Computed values

Crystal & Symmetry & Theory & Remark & Energy of mixing ΔE$_{mix}$ (reference states: TiNi$_6$Ga and TiNi$_6$Al, both in space group P4/mmm) [meV/atom] \\
\hline
GaAlNi$_{12}$Ti$_2$ & #139 & WC & doubtful: it includes the strain energy of another functional's geometry & 0.775 \\